DFT results

formula & space group & theory & largest screened d-shell local moment in the paramagnetic phase [μ_B] & instantaneous d-shell moment (maximum over sites) [μ_B] & quasiparticle mass enhancement \\
\hline
ZrRuSi2 & R-3m & PBEsol+DMFT & 0.073 & 1.403 & 1.052 \\
FeCo4Pd & P3m1 & PBEsol+DMFT & 1.604 & 2.332 & 2.611 \\